First-principles data

r²SCAN gives neutral Sb_i in tetragonal USb2 (P4/nmm, no. 129) (24-atom cell, U-rich) (remark: doubtful: it includes the strain energy of another functional's geometry) a ΔE_f of 1.17 eV. PBEsol gives a neutral Ru-on-Ta antisite in Ta2CrRu (Fm-3m) (32-atom cell, from the pure elements) a ΔE_f of 1.69 eV. r²SCAN+D3(BJ) gives neutral V_Cd in rhombohedral CdHg3Se3Te (R3m, no. 160) (32-atom cell, from the pure elements) (remark: doubtful) a ΔE_f of 2.60 eV. PBEsol predicts that a neutral Sn interstitial in AgCuIn2Sn2S8 (Imm2) (28-atom cell, from the pure elements) has a ΔE_f of 0.72 eV. PBEsol gives neutral V_Au in monoclinic ScAu4 (C2/m, no. 12) (30-atom cell, Sc-rich) a ΔE_f of 0.55 eV. PBEsol predicts that neutral Sb_As (site 3 of 4) in monoclinic Al3As2Sb (Pm, no. 6) (48-atom cell, from the pure elements) has a ΔE_f of 0.62 eV. SevenNet-l3i5 (machine-learned potential) predicts that neutral Sn_Ge (site 7 of 9) in monoclinic ordered Sn0.3125Ge0.5625Si0.125 (Cm, no. 8) (48-atom cell, from the pure elements) has a ΔE_f of 0.04 eV. r²SCAN predicts that neutral Ga_Al in a sheet of GaAlS3 (20-atom cell, from the pure elements) has a ΔE_f of 1.45 eV.